First-principles data

iron(II) perrhenate (FeRe$_2$O$_8$) (C2/m) by r2SCAN+U+rVV10 → saturation magnetization 0.29 T